Simulation summary

1. pyrochlore Pr2Sn2O7: DFT-r2SCAN share of Sn s in the conduction edge 35.7 %
2. bismuth copper oxide (BiCu7O12) (Im-3): r2SCAN+U density 7.27 g/cm³, energy above competing phases 115 meV/atom
3. intermetallic Pd3Ag5 (R-3m): r2SCAN+rVV10 ratio of the second-greatest to the greatest of the three principal plasma energies 0.96, share of sunlight that a flat surface absorbs 33 %, transmittance of daylight through a film 10 nm thick 30 %, plasmonic quality −ε1/ε2 at 633 nm 0.46, reflectance at 633 nm 61 %, contrast of the reflectance between polarisations at 633 nm 2 points
4. scandium indium sulfide (Sc3InS6) (C2), temperature: 300: Boltzmann equation in r2SCAN mean lattice thermal conductivity at 300 K by the Boltzmann equation in r2SCAN 2.05 W/(m K), lattice thermal conductivity in its worst direction at 300 K by the Boltzmann equation in r2SCAN 1.60 W/(m K), ratio of the best direction's lattice thermal conductivity to the worst's at 300 K by the Boltzmann equation in r2SCAN 1.58, mean width of the phonons, as a share of their frequency, in r2SCAN at 300 K 2.3 %, share of the lattice thermal conductivity that is tunnelling between modes in r2SCAN at 300 K 15.79 %